DFT results

1. LiAgZnSiSe$_4$ (I$\bar{4}$): PET-MAD-S 1.6+D3(BJ) (machine-learned potential) bulk modulus B 50 GPa
2. ErCu4Zn (F-43m), lattice fixed to that of ScCu4Zn: r²SCAN net magnetization 0.48 μ_B/atom
3. HfZrN$_2$ (P$\bar{3}$m1): HSE (remark: doubtful: it includes the strain energy of another functional's geometry) formation enthalpy -1.78 eV atom⁻¹
4. In$_3$AlNSb$_3$ (Cm): r²SCAN electronic density of states near the Fermi level (within about 0.2 eV) 0.298 states/eV per atom
5. MgZn$_2$S$_2$Se (I$\bar{4}$m2): GGA-PBEsol C$_{13}$ 56.36 GPa, C$_{33}$ 88.11 GPa, C$_{44}$ 34.85 GPa, ν$_H$ 0.330, longitudinal wave velocity of the polycrystalline aggregate 5.111 km s⁻¹, polycrystalline transverse sound velocity 2.573 km s⁻¹
6. Ti4GaSiC2 (P-6m2): PET-OMat-S (machine-learned potential) C$_{44}$ 113.2 GPa, ν$_H$ 0.206, longitudinal wave velocity of the polycrystalline aggregate 7.654 km s⁻¹, polycrystalline transverse sound velocity 4.659 km s⁻¹, Debye temperature from elastic wave velocities 645.2 K
7. LaRh$_2$Zn$_3$ (P6/mmm), uniaxial strain ε = +2% along [1$\bar{1}$00]: HISS volume per atom 17.7 Å^3/atom
8. BaMg$_2$AgZn (I4mm): optPBE-vdW electronic density of states near the Fermi level (within about 0.2 eV) 0.695 states/eV per atom